Ta3C2 [#166] | r²SCAN | formation energy: -0.71 eV/atom
Mg2Hf5O12 [P1], start: r²SCAN | G0W0@r2SCAN | least direct gap by G0W0 from r2SCAN: 6.84 eV | excess of the least direct gap over the band gap by G0W0 from r2SCAN: 0.06 eV
CsPrF4 [#166] | r2SCAN+rVV10 | volume: 19.9 Å³/atom
Pt2As (0001) [#194] | r²SCAN | work function: 5.13 eV
Nd4Si4O5N6 [#198] | r²SCAN | bulk modulus: 132 GPa
NiMn3Mo2N6 [R-3m] | r²SCAN | formation energy: -0.51 eV/atom
Ho3Pt2 [P4/mbm], (210) surface | r²SCAN | work function: 2.99 eV
Ti3Re23Si3 [#8] | r²SCAN (remark: with spin-orbit coupling) | energy above competing phases: 41 meV/atom
MgSi(BO3)2 [#148], neutral vacancy on the O sublattice (V_O) | r²SCAN | change of the net moment by a vacancy: 0.00 μB
Na2ZnSe2 (010) [#72] | r²SCAN | surface energy: 0.28 J/m2
Si4N5 [C2/m] | r2SCAN, with faces that a learned potential relaxed and DFT didn't | formation energy of a 5 nm particle, from slabs that a learned potential relaxed and DFT didn't: -0.964 eV per atom
Hg2Zn2Se3S (110) [#5] | r²SCAN | surface energy: 0.31 J/m2
Ti2BC [#51] | r²SCAN | bulk modulus: 224 GPa
NaY11Zr3TcO24 [P1] | r²SCAN | Young's modulus: 151 GPa
MnTiN2 [#33] | r²SCAN | formation energy: -1.22 eV/atom
Co3RuAl4 [Im-3m], (321) surface, no spin | r²SCAN | surface energy: 2.90 J/m2
Co3Be2Si [#164] | r²SCAN | root-mean-square Fermi velocity: 6.36 10⁵ m/s | plasma frequency along a: 5.38 eV | plasma frequency along b: 5.38 eV | plasma frequency along c: 5.15 eV
Lu2ReRu3 (11-22) [#194] | r²SCAN | work function: 3.85 eV
SmPd2Al3 (20-21) [#191] | r²SCAN | surface energy: 1.58 J/m2
MnFe2Al2 (100) [#65], slab: large | RPBE | adsorption energy of N by RPBE: -0.94 eV | adsorption energy of O by RPBE: -0.73 eV | adsorption energy of N less that of O by RPBE: -0.21 eV
Ba3Ge2S2 [P2/c] | HSE | calculated least direct gap: 0.54 eV | calculated band gap with spin-orbit coupling: 0.49 eV
ordered Hg0.125Zn0.875Te [#216] | r2SCAN+rVV10 | formation energy: -0.48 eV/atom
NaLi15O8 [F-43m] | r²SCAN | density: 2.10 g/cm³ | energy above competing phases: 35 meV/atom | cohesive energy: 3.89 eV/atom
ordered Hf2.5Zr0.5S4 [#6] | r²SCAN | volume: 19.1 Å³/atom